DFT results

compound, symmetry, system, experiment, theory, remark, me* [m0]
RbAgSiCl6, P312, -, -, PBEsol, -, 0.75
WS3, Pbcn, at 1.5 GPa, -, rev-vdW-DF2, -, 0.35
orthorhombic Sc2Se2Te, Immm, +0.5% biaxial strain in the (001) plane, -, LDA, doubtful: the gap is so narrow that the bands may be inverted, 0.38
trigonal Ba3HfMn2O9, P-3m1, +4.5% shear strain between [0001] and [11-20], -, r2SCAN, doubtful, 0.61
orthorhombic MgGeS3, Pnma, -, -, SG4, -, 0.40
Li3Sc3Pd2PtSi3, Imm2, -, -, r2SCAN, -, 1.05
hexagonal CaHgPH, P63mc, -, -, PBEsol, -, 0.31
cubic Pb2HfZrO6, Fm-3m, on the lattice of Pb2HfTiO6, -, AM05, -, 0.26
C2F6Hg2O6Se2, P-1, at 1.5 GPa, -, optB88-vdW, doubtful, 1.02
trigonal FeSn2C6P6, P-31m, -, -, rVV10, -, 0.46
fcc Ar, Fm-3m, at 4 GPa, "Ar (solid, Fm-3m) at ambient pressure: electron mass = 0.5 m_e (from Wannier series of Xe impurity, impurity exciton spectra)", MS1, -, 0.49
CoRh3Sb4S4, R3, -, -, rSCAN, doubtful, 2.29
monoclinic C5Cl3MnO5Sn, P21/c, -2% biaxial strain in the (001) plane, -, r2SCAN+rVV10, -, 1.82
La2YBiO4Te2, Amm2, -2% uniaxial strain along [010], -, r2SCAN, -, 1.00
post-perovskite MgGeO3, Cmcm, +1% biaxial strain in the (001) plane, -, TASK, -, 0.35
monoclinic Bi2AlSbTe6, Pm, -, -, TASK, -, 0.28